With r2SCAN, we obtain for ZnSiAs2 (space group R3m) a ⟨q_Bader⟩(Zn) of 0.56 e, a ⟨q_Bader⟩(Si) of 1.01 e and a ⟨q_Bader⟩(As) of -0.79 e.
With r2SCAN, we obtain for OsSeS (space group P21/c) a ⟨q_Bader⟩(Os) of 0.59 e, a ⟨q_Bader⟩(Se) of -0.16 e and a ⟨q_Bader⟩(S) of -0.43 e.
Calculations on scandium cobalt phosphide (ScCo5P2) (space group Immm) with r2SCAN yield a ⟨q_Bader⟩(Sc) of 1.64 e, a ⟨q_Bader⟩(Co) of -0.04 e and a ⟨q_Bader⟩(P) of -0.73 e.
With r2SCAN, we obtain for silver bismuth tantalum oxide (AgBi2TaO6) (space group P21/c) a ⟨q_Bader⟩(Ag) of 0.63 e, a ⟨q_Bader⟩(Bi) of 1.95 e, a ⟨q_Bader⟩(Ta) of 3.02 e and a ⟨q_Bader⟩(O) of -1.26 e.
With r2SCAN, we obtain for intermetallic MgZr2Ag (space group P4mm) a ⟨q_Bader⟩(Mg) of 1.20 e and a ⟨q_Bader⟩(Ag) of -1.51 e.
With r2SCAN, we obtain for intermetallic Sc4NiRh2Au (space group R-3m) a ⟨q_Bader⟩(Sc) of 1.57 e, a ⟨q_Bader⟩(Ni) of -1.24 e, a ⟨q_Bader⟩(Rh) of -1.72 e and a ⟨q_Bader⟩(Au) of -1.62 e.
With r2SCAN, we obtain for intermetallic MgCoZn2 (space group I4/mmm) a ⟨q_Bader⟩(Mg) of 1.58 e, a ⟨q_Bader⟩(Co) of -0.73 e and a ⟨q_Bader⟩(Zn) of -0.43 e.
Calculations on TlYbSe2 (space group R-3m) with r2SCAN+rVV10 yield a ⟨q_Bader⟩(Tl) of 0.58 e, a ⟨q_Bader⟩(Yb) of 1.74 e and a ⟨q_Bader⟩(Se) of -1.16 e.
Calculations on CsH2PO4 (space group P21/c) with r2SCAN yield a ⟨q_Bader⟩(Cs) of 0.92 e, a ⟨q_Bader⟩(H) of 0.67 e, a ⟨q_Bader⟩(P) of 3.87 e and a ⟨q_Bader⟩(O) of -1.53 e.
With r2SCAN+U, we obtain for α-CoV2O6 (space group C2/m) a ⟨q_Bader⟩(Co) of 1.52 e, a ⟨q_Bader⟩(V) of 2.33 e and a ⟨q_Bader⟩(O) of -1.03 e.
Calculations on barium manganese zinc phosphide (BaMnZnP) (space group P4/nmm) with r2SCAN+rVV10 yield a ⟨q_Bader⟩(Ba) of 1.22 e, a ⟨q_Bader⟩(Mn) of 0.77 e, a ⟨q_Bader⟩(Zn) of -0.44 e and a ⟨q_Bader⟩(P) of -1.55 e.
With r2SCAN, we obtain for Ni7Si2P5 (space group Pbcn) a ⟨q_Bader⟩(Ni) of 0.03 e, a ⟨q_Bader⟩(Si) of 0.51 e and a ⟨q_Bader⟩(P) of -0.25 e.
With r2SCAN, we obtain for vanadium zinc carbide (V4ZnC3) (space group P63/mmc) a ⟨q_Bader⟩(V) of 1.39 e, a ⟨q_Bader⟩(Zn) of -0.49 e and a ⟨q_Bader⟩(C) of -1.69 e.
Calculations on La3Pt4Al4 (space group Immm) with r2SCAN yield a ⟨q_Bader⟩(La) of 1.51 e, a ⟨q_Bader⟩(Pt) of -2.73 e and a ⟨q_Bader⟩(Al) of 1.60 e.
With r2SCAN+U+rVV10, we obtain for Cs4Mn3SnBr12 (space group Im-3m) a ⟨q_Bader⟩(Cs) of 0.86 e, a ⟨q_Bader⟩(Mn) of 1.36 e, a ⟨q_Bader⟩(Sn) of 1.23 e and a ⟨q_Bader⟩(Br) of -0.73 e.
With r2SCAN, we obtain for intermetallic SrY2In3 (space group P4/mmm) a ⟨q_Bader⟩(Sr) of 1.27 e, a ⟨q_Bader⟩(Y) of 1.44 e and a ⟨q_Bader⟩(In) of -1.39 e.
Calculations on GeAs (space group I4mm) with r2SCAN yield a ⟨q_Bader⟩(Ge) of 0.41 e and a ⟨q_Bader⟩(As) of -0.41 e.
Calculations on Ag2ZnGeSe4 (space group I-4) with r2SCAN yield a ⟨q_Bader⟩(Ag) of 0.35 e, a ⟨q_Bader⟩(Zn) of 0.82 e, a ⟨q_Bader⟩(Ge) of 1.04 e and a ⟨q_Bader⟩(Se) of -0.64 e.
Calculations on wolframite-type GaTaO4 (space group P2/c) with r2SCAN yield a ⟨q_Bader⟩(Ga) of 2.06 e, a ⟨q_Bader⟩(Ta) of 3.03 e and a ⟨q_Bader⟩(O) of -1.27 e.
Calculations on thulium aluminum germanide (TmAlGe) (space group Cmcm) with r2SCAN yield a ⟨q_Bader⟩(Tm) of 1.48 e, a ⟨q_Bader⟩(Al) of 0.64 e and a ⟨q_Bader⟩(Ge) of -2.12 e.
With r2SCAN+rVV10, we obtain for C14H17FO4 (space group P-1) a ⟨q_Bader⟩(C) of 0.26 e, a ⟨q_Bader⟩(H) of 0.11 e, a ⟨q_Bader⟩(O) of -1.21 e and a ⟨q_Bader⟩(F) of -0.70 e.
Calculations on LaIrGeO (space group P4/nmm) with r2SCAN yield a ⟨q_Bader⟩(La) of 2.01 e, a ⟨q_Bader⟩(Ir) of -0.75 e, a ⟨q_Bader⟩(Ge) of 0.09 e and a ⟨q_Bader⟩(O) of -1.35 e.
Calculations on Sr2Cu2Ga3 (space group C2/m) with r2SCAN yield a ⟨q_Bader⟩(Sr) of 1.26 e, a ⟨q_Bader⟩(Cu) of -0.57 e and a ⟨q_Bader⟩(Ga) of -0.46 e.
With r2SCAN, we obtain for BaW2TeO9 (space group P21) a ⟨q_Bader⟩(Ba) of 1.72 e, a ⟨q_Bader⟩(W) of 3.06 e, a ⟨q_Bader⟩(Te) of 2.46 e and a ⟨q_Bader⟩(O) of -1.14 e.